First-principles data

compound  symmetry  case  method  remark  result  lab value
tetragonal Al1 In5 Ir4 Ni2  I4/mmm, #139  -  r2SCAN  -  lowest optical phonon at the zone centre (negative if imaginary) 67.46 cm⁻¹  -
hexagonal Ru1 Sr1 Zn1  P-6m2, #187  -  PBEsol+DMFT  -  largest lasting moment of a d shell in the paramagnet 0.348 μB; largest instantaneous moment of a d shell 1.352 μB; mass enhancement of the quasiparticles 1.434  -
hexagonal As1 C2 In1 Ti4  P-6m2, #187  -  HSE06  -  theoretical band gap 0.00 eV  -
tetragonal Ge1 Si2  I-4m2, #119  uniaxial strain ε = -1.2% along [001]  PBE0  -  theoretical band gap 1.56 eV  -
Ir2AgZn4  Cmmm  -  BLYP  -  density of states within about 0.2 eV of the Fermi level 0.256 states/eV per atom  -
monoclinic Ca1 Ge2 Se4 Sr1  P2/m, #10  biaxial ε∥ = +2.4%, (001) plane  HSE06  -  theoretical smallest direct gap 1.885 eV  -
orthorhombic Ba2 Ge1 Sn1  Amm2, #38  -  PBEsol  -  density of states within about 0.2 eV of the Fermi level 0.387 states/eV per atom; mean Fermi velocity 3.016 10⁵ m/s; shear modulus (Hill average) 17.48 GPa; Young's modulus (Hill average) 44.46 GPa; Poisson's ratio (Hill average) 0.272; longitudinal speed of sound in a polycrystal 3.173 km/s  -
orthorhombic Ni1 V1  Cmmm, #65  -  r2SCAN  without LO-TO splitting  highest zone-center phonon 298 cm-1  -
rhombohedral Cl6 K1 Rb2 Tl1  R-3, #148  -  SG4  doubtful  hole mass (harmonic mean over directions) 2.708 m_e  -
ZnPbAs2  R3m  on the lattice of ZnSnAs2  PBEsol  -  density of states within about 0.2 eV of the Fermi level 0.125 states/eV per atom  -
hexagonal Ga1 Ni6 Ta1  P-6m2, #187  -  PBEsol  -  formation energy -0.32 eV/atom  -
cubic Au1 Ni4 Ti1  F-43m, #216  -  PET-OMat-S (machine-learned potential)  -  bulk modulus 185 GPa  -
tetragonal B1 Cu2 Ga1 S4  I-42m, #121  -  r2SCAN  -  formation energy -0.56 eV/atom  -
4H-SnS2  P6_3mc, #186  biaxial ε∥ = +3%, (0001) plane  GW (G0W0@PBE)  -  theoretical smallest direct gap 1.983 eV  unstrained SnS2 (CdI2 type, P-3m1): smallest direct gap 2.88 eV (single crystal, forbidden direct transitions, optical absorption)
2H-GaP  -  uniaxially strained by +1.6% along [11-20], zero transverse strain  PBEsol  -  energy relative to the unstrained cell 2.172 meV/atom; uniaxial stress, positive in tension 2.478 GPa  -
monoclinic S1 Sn1 Te1  C2/m, #12  -  r2SCAN+rVV10  -  formation energy -0.32 eV/atom  -
cubic Ge2 Ni1  Fm-3m, #225  -  OFR2  -  volume 15.1 Å³/atom  -
orthorhombic C1 Mo1 V1  Cmmm, #65  -  HISS  -  density of states within about 0.2 eV of the Fermi level 0.537 states/eV per atom  -
Sc2HfN2  Immm  -  mBEEF  -  formation energy -1.59 eV/atom  -
monoclinic Hf1 Mg2 N4 Zr1  P2/m, #10  -  PBEsol on HSE06 bands with spin–orbit coupling  doubtful  electron mobility at 300 K (mean over directions) 255.9 cm²/(V s); electron mobility at 300 K (in the strained plane, on average) 264.7 cm²/(V s); electron mobility at 300 K (normal to the strained plane) 238.2 cm²/(V s); hole mobility at 300 K (mean over directions) 76.26 cm²/(V s); hole mobility at 300 K (in the strained plane, on average) 69.35 cm²/(V s); hole mobility at 300 K (normal to the strained plane) 90.08 cm²/(V s)  -
tetragonal F2 Ni2 O1 Se2 Sr2  I4/mmm, #139  at p = 12 GPa  r2SCAN  -  lowest optical phonon at the zone centre (negative if imaginary) 98.39 cm⁻¹  -
orthorhombic Ge1 Mg2 Si1  Amm2, #38  -  LDA  -  volume 18.5 Å³/atom  -
rhombohedral Al1 C1 Zr2  R3m, #160  -  HSE06  without LO-TO splitting  highest zone-center phonon 592 cm-1  -
Mg2WRh3  P4/mmm  -  MACE-MPA-0 (machine-learned potential)  -  shear modulus (Hill average) 76.00 GPa; Young's modulus (Hill average) 193.2 GPa; elastic constant C11 296.5 GPa; elastic constant C12 82.77 GPa; elastic constant C13 104.2 GPa; elastic constant C33 150.3 GPa  -
monoclinic Mg1 S1 Se1 Te1 Zn2  C2, #5  -  LDA  -  volume 24.1 Å³/atom  -
trigonal Mo2 W7  P-3m1, #164  -  LAK  -  theoretical band gap 0.00 eV  -
trigonal Au3 Ca2  P-3m1, #164  -  WC  without LO-TO splitting  highest zone-center phonon 208 cm-1  -
In3GaSe2S2  Cm  at 6 GPa  HSE06+D3(BJ)  -  volume 20.4 Å³/atom  -
BiScSb2S6  R3m  -  rVV10  -  formation energy -0.79 eV/atom  -
trigonal As2 Cu3 Y1  P-3m1, #164  keeping the YCu3P2 lattice  r2SCAN  without LO-TO splitting  highest zone-center phonon 252 cm-1  -
orthorhombic Au1 Sb1  Cmcm, #63  -  LDA  doubtful: it relaxed to a cell whose proportions differ from the given one's by over 8%  Drude plasma energy (mean over directions) 6.940 eV; resistivity times mean free path, ρλ (mean over directions) 10.88 10⁻¹⁶ Ω m²  -
rhombohedral Ba1 I1 Na1 O6 Sr1  R3, #146  -  r2SCAN  -  electron effective mass 0.59 m_e  -